First-principles data

We ran DFT (r2SCAN) on Y2Al2SnSi [#38] and found that its mean net atomic charge of Y from Bader analysis is 1.55 e, its mean net atomic charge of Al from Bader analysis is 0.50 e, its mean net atomic charge of Sn from Bader analysis is -1.88 e and its mean net atomic charge of Si from Bader analysis is -2.22 e.
We ran DFT (r2SCAN) on Ag6InF12 [R-3] and found that its mean net atomic charge of Ag from Bader analysis is 1.06 e, its mean net atomic charge of In from Bader analysis is 2.19 e and its mean net atomic charge of F from Bader analysis is -0.71 e.